DFT results

| crystal | symmetry | system | theory | remark | result | experimental value |
|---|---|---|---|---|---|---|
| PdCl2 | - | nanosheet | PBEsol | - | electron affinity (EA) 5.38 eV | - |
| V2O5 | P21/c | nanosheet, 2L | LDA | - | electron affinity (EA) 6.65 eV | V2O5 (Pmmn): electron affinity = 6.46 eV |
| monoclinic In2Ge2O7 | - | Bi_Ge, 1 out of 6 | r2SCAN | doubtful | calculated largest eigenvalue gap in the neighborhood of the Fermi level 0.911 eV | undoped In2Ge2O7 (C2/m): band gap = 4.43 eV |
| MnPd5S | P4/mmm | Co_Mn, 1 out of 4 | BLYP | - | mean density of states in a window of roughly ±0.4 eV centred on EF 0.562 states/eV per atom; spin polarization near the Fermi level -7.64 %; total magnetic moment per cell 17.2 μB; largest local spin magnetic moment μ_spin 4.034 μB | - |
| K2Fe2AlGaH12 | C2 | - | r2SCAN | - | excess enthalpy over a mechanical mixture of P312 KFeAlH6 and P312 KFeGaH6 -0.218 meV atom⁻¹ | - |
| Sr6Ga9Al13Zn2 | C222 | well-separated dopants | HSE06 | doubtful: it includes the strain energy of another functional's geometry | pair binding energy (negative = bound) 0.075 eV | - |
| MnTa2S6 | C2/m | nanosheet, number of layers: 1 | r2SCAN+D3(BJ) | - | magnetic moment 0.14 μB per atom | - |
| Ir2AuTe4 | Fd-3m | Br substituting for Te, 1 in 32 | BEEF-vdW | doubtful: it includes the strain energy of another functional's geometry | substitution energy E_sub 0.34 eV | - |
| Al2Ga3P2As3 | Cm | - | mBEEF | doubtful: it includes the strain energy of another functional's geometry | formation energy from the elements -0.54 eV atom⁻¹ | - |
| Na2ZrTeO6 | R-3 | (11-20) surface, 5.5 Å thick layer | r2SCAN | - | electron affinity (EA) 3.31 eV | - |
| Pt2Se3Te | P2/m | nanosheet, number of layers: 1 | rVV10 | - | ionization potential (IP) 5.26 eV | - |
| Hf5ZrGa2O2 | Amm2 | - | r2SCAN | - | volume 16.3 Å³ per atom | - |
| Pb4Sn3S7 | R3m | Bi_Pb (site 2 of 4), with 25% bismuth | optB88-vdW | - | calculated energy separation between the highest filled and lowest empty states 0.000 eV | - |
| AlB2As3 | I-4m2 | - | HSE12s | - | calculated band gap Eg 1.32 eV | - |
| MnPd14Au | P4/mmm | Cu_Pd (site 3 of 5), 1 out of 28 | r2SCAN | - | mean density of states in a window of roughly ±0.4 eV centred on EF 1.156 states/eV per atom; spin polarization near the Fermi level -21.25 %; largest local spin magnetic moment μ_spin 4.326 μB | - |
| Al4N2PAs | P3m1 | (11-20) surface, 7.0 Å film | r2SCAN | - | surface energy 0.35 J/m² | - |